Formula	Space group	System	Theory	Result	lab value
F2MnS2Sr2	P-4m2, #115	-	PBEsol	cell length a 3.886 Å; lattice parameter c 8.627 Å	-
intermetallic Ti4Mo3Al9	P4/mmm, #123	Mg_Ti (site 2 of 3), on 1 of 8 sublattice sites	r2SCAN	cell length a 5.566 Å; lattice parameter c 8.027 Å; avg. dopant–NN distance (12 neighbors) 2.825 Å; relative change in volume per atom 0.347 %	-
TiSi2-type Al2Ru	-	Tl_Al, 6.25% Tl-doped	r2SCAN	cell length a 4.753 Å; unit-cell parameter b 8.065 Å; lattice parameter c 8.844 Å; avg. dopant–NN distance (10 neighbors) 2.746 Å; relative change in volume per atom 2.774 %	-
Pb6SSeTe4	P1, #1	-	PBEsol	cell length a 4.455 Å; unit-cell parameter b 8.904 Å; lattice parameter c 9.952 Å	-
Ag2Ga2SSe3	C2, #5	Ge_Ga, on 1 of 8 sublattice sites	r2SCAN	cell length a 12.37 Å; unit-cell parameter b 6.023 Å; lattice parameter c 5.889 Å; avg. dopant–NN distance (4 neighbors) 2.494 Å; relative change in volume per atom 1.138 %	-
strontium mercury phosphide Sr2HgP2	Cmc2_1, #36	Na_Sr (5-fold site), 25% Na-doped	r2SCAN	cell length a 4.296 Å; lattice parameter c 7.504 Å; relative change in volume per atom -0.257 %	-
phi-AgIn2	I4/mcm	Zr substituting for In, 1 in 16	r2SCAN	cell length a 6.859 Å; lattice parameter c 5.659 Å; avg. dopant–NN distance (15 neighbors) 3.318 Å; relative change in volume per atom -1.430 %	-
NpAsTe	P4/nmm	-	PBEsol	cell length a 4.056 Å; lattice parameter c 8.683 Å; density 10.22 g/cm^3; average nearest-neighbor distance ⟨dNN⟩ 2.964 Å; minimum nearest-neighbour distance 2.868 Å	a = 4.23, c = 8.982 Å (ZrSiS type)